Calculated properties

V$_2$GaN (R-3m) was studied in r2SCAN, where its Re(ε) at 633 nm equals -2.2 and its ε$_2$ at 633 nm equals 21.
Within r2SCAN, YIn$_5$ (Cmmm) is found to have a Re(ε) at 633 nm of -25 and an ε$_2$ at 633 nm of 30.
Within r2SCAN, Ca$_2$Ru$_2$Ga (Immm) is found to have a Re(ε) at 633 nm of 0.31 and an ε$_2$ at 633 nm of 19.
YSc3Rh (Pmmn) was studied in r2SCAN, where its Re(ε) at 633 nm equals -0.21 and its ε$_2$ at 633 nm equals 18.
VMnRuZn (F-43m) was studied in r2SCAN, where its Re(ε) at 633 nm equals 7.5 and its ε$_2$ at 633 nm equals 22.
Within r2SCAN, PdAg2F (P-6m2) is found to have a Re(ε) at 633 nm of 1.4 and an ε$_2$ at 633 nm of 8.8.
Within r2SCAN, SrRu$_2$BP (I4mm) is found to have a Re(ε) at 633 nm of 6.1 and an ε$_2$ at 633 nm of 12.
Ca$_3$Rh$_2$Sb$_3$ (Cmcm) was studied in r2SCAN, where its Re(ε) at 633 nm equals 1.2 and its ε$_2$ at 633 nm equals 15.